cubic CuAl5O8 (space group No. 216) by r2SCAN+rVV10 => bulk elastic modulus 217 GPa
orthorhombic RbInTe (space group No. 63) by r2SCAN+rVV10 => bulk elastic modulus 23 GPa
spinel CoRh2S4 by r2SCAN meta-GGA => bulk elastic modulus 106 GPa
triclinic Ca3Al2O6 (space group No. 1) by r2SCAN meta-GGA => bulk elastic modulus 68 GPa
hexagonal Li3As (space group No. 194) by r2SCAN meta-GGA => bulk elastic modulus 37 GPa
rhombohedral Ca7MnZr8(BO3)16 (space group No. 148) by r2SCAN meta-GGA => bulk elastic modulus 125 GPa
rhombohedral Sr7Zr(BO3)6 (space group No. 148) by r2SCAN meta-GGA => bulk elastic modulus 44 GPa
Ba4Cu2Sc2O9 (space group Fmmm) by r2SCAN meta-GGA => bulk elastic modulus 103 GPa